{"compound": "1T-CrTe2", "space_group": "P-3m1", "system": "Se substituting for Te, 1 in 18", "method": "LDA", "D(E) averaged from about 0.4 eV below to about 0.4 eV above EF [states/eV per atom]": 0.498, "spin polarisation in the vicinity of the Fermi level [%]": 44.64, "net magnetic moment of the simulation cell (spin only) [μB]": 21.84, "highest spin moment of any atom [μB]": 3.055}
{"compound": "CoLiAs", "space_group": "P4/nmm", "method": "r2SCAN", "D(E) averaged from about 0.4 eV below to about 0.4 eV above EF [states/eV per atom]": 0.618}
{"compound": "TaK2Cl6", "space_group": "I4/mmm", "method": "PBE", "remark": "doubtful: the average over energy may be far from the value at the Fermi level itself, and can even change the other way", "D(E) averaged from about 0.4 eV below to about 0.4 eV above EF [states/eV per atom]": 0.539}
{"compound": "Cs", "space_group": "P63/mmc", "system": "Ba substituting for Cs, 1 in 36", "method": "PBE", "D(E) averaged from about 0.4 eV below to about 0.4 eV above EF [states/eV per atom]": 1.266}